We ran r²SCAN+rVV10 on VS2 in No. 186 and found that its reflectance (450 nm) is 31 %, its reflectance (550 nm) is 44 %, its reflectance (633 nm) is 44 % and its reflectance (650 nm) is 43 %.
When ScHf2Pd2 in P4/mbm is calculated with r2SCAN, the reflectance (450 nm) is 44 %, the reflectance (550 nm) is 60 %, the reflectance (633 nm) is 61 % and the reflectance (650 nm) is 61 %.
When CoRh2Te6 in No. 12 is calculated with r²SCAN+rVV10, the reflectance (450 nm) is 54 %, the reflectance (550 nm) is 55 %, the reflectance (633 nm) is 53 % and the reflectance (650 nm) is 52 %.
We ran r2SCAN on ScPtBi in F-43m and found that its reflectance (450 nm) is 52 %, its reflectance (550 nm) is 49 %, its reflectance (633 nm) is 49 % and its reflectance (650 nm) is 49 %.